Computed values

Within r²SCAN+rVV10, RbTl2ErBr6 (R3) is found to have an E_f of -1.62 eV atom⁻¹.

Within r2SCAN, K3NaPb2O6 (C2/m, monoclinic) is found to have an E_f of -1.44 eV atom⁻¹.

Within r2SCAN, Sr2MgIn (Fm-3m) is found to have an E_f of -0.32 eV atom⁻¹.

GaTi4Te8 (F-43m, cubic) was studied in r²SCAN+rVV10, where its E_f equals -0.77 eV atom⁻¹.

PdCuSn (I4mm, tetragonal) was studied in r2SCAN, where its E_f equals -0.22 eV atom⁻¹.

Within r²SCAN+rVV10, C7H16N6O3 (P-1, triclinic) is found to have an E_f of -0.33 eV atom⁻¹.

Ti4Bi3 (I-43d, cubic) was studied in r2SCAN, where its E_f equals -0.18 eV atom⁻¹.

CdPoAt (C2/m, monoclinic) was studied in r²SCAN+rVV10, where its E_f equals -0.34 eV atom⁻¹.

Ag3OsCl8 (C222) was studied in r²SCAN+rVV10, where its E_f equals -0.66 eV atom⁻¹.

Y3MgIr2PdZn2 (Amm2, orthorhombic) was studied in r2SCAN, where its E_f equals -0.75 eV atom⁻¹.

Within r2SCAN, Sc3CuZn (Cmcm, orthorhombic) is found to have an E_f of -0.24 eV atom⁻¹.

Within r2SCAN, Mg2CuAgBi2 (Pm) is found to have an E_f of -0.14 eV atom⁻¹.

(H3O)Cl·H2O (P21/c, monoclinic) was studied in r²SCAN+rVV10, where its E_f equals -1.01 eV atom⁻¹.

Nb6O (C2/m, monoclinic) was studied in r2SCAN, where its E_f equals -0.62 eV atom⁻¹.

Within r²SCAN+rVV10, WMo3Te2Se6 (P3m1, trigonal) is found to have an E_f of -0.58 eV atom⁻¹.

Within r2SCAN, L12 Pt3Zn (Pm-3m, cubic) is found to have an E_f of -0.36 eV atom⁻¹.

Within r2SCAN, Fe2Ni2Pd2Pt (C2/m, monoclinic) is found to have an E_f of -0.13 eV atom⁻¹.

NbV6Mo5 (Cmmm) was studied in r2SCAN, where its E_f equals -0.09 eV atom⁻¹.

Within r2SCAN, YRhInGa4 (P4/mmm, tetragonal) is found to have an E_f of -0.60 eV atom⁻¹.

Hf6PtBi2 (P-62m) was studied in r2SCAN, where its E_f equals -0.45 eV atom⁻¹.

Within r²SCAN+rVV10, Rb5NaO2Se (P4/mmm, tetragonal) is found to have an E_f of -1.17 eV atom⁻¹.

Within r2SCAN, TbYCu2O4 (P-3m1, trigonal) is found to have an E_f of -2.59 eV atom⁻¹.

Within r2SCAN, TaNiRhCu (I-4m2, tetragonal) is found to have an E_f of -0.36 eV atom⁻¹.

TmAu3Al7 (R-3c) was studied in r2SCAN, where its E_f equals -0.55 eV atom⁻¹.